With PBEsol, we obtain for C4H24Cl2N8NiO8Se4 (space group P-1, no. 2) (on the lattice of C4H24Cl2N8NiO8S4) a net spin moment of 0.0 μ_B/atom.
Calculations on Mn2Fe3Al4 (space group P-3m1, no. 164) (at 8 GPa) with LDA yield a net spin moment of 0.5 μ_B/atom.